First-principles data

## Li$_{2}$RhO$_{3}$ in C2/m
r²SCAN results
largest hopping integral in the frontier d bands: 0.297 eV
variation in orbital energy among the frontier d orbitals: 0.03 eV
bandwidth W of the frontier d states: 1.60 eV
electronic dimensionality from the connectivity of the dominant hopping integrals: 2

## Na$_{3}$Nb$_{2}$Se$_{6}$ in P$\bar{3}$1m
r²SCAN results
largest hopping integral in the frontier d bands: 0.235 eV
variation in orbital energy among the frontier d orbitals: 0.11 eV
bandwidth W of the frontier d states: 1.29 eV
electronic dimensionality from the connectivity of the dominant hopping integrals: 2

## VO$_{2}$ in P2$_{1}$/c
r²SCAN results
largest hopping integral in the frontier d bands: 0.324 eV
variation in orbital energy among the frontier d orbitals: 0.61 eV
bandwidth W of the frontier d states: 2.55 eV
electronic dimensionality from the connectivity of the dominant hopping integrals: 3